{"compound": "RuO2", "space_group": "P42/mnm", "system": "P trapped at a vacancy of Ru, P next to 6 O", "method": "r2SCAN meta-GGA", "remark": "run without spin, though r2SCAN would give the crystal moments", "lowest of the three local vibrational mode energies of P (host atoms fixed) [meV]": 51, "ħω_2 of P in the frozen host (ω_1 ≤ ω_2 ≤ ω_3) [meV]": 52, "highest of the three localised-mode energies of phosphorus (frozen host) [meV]": 55}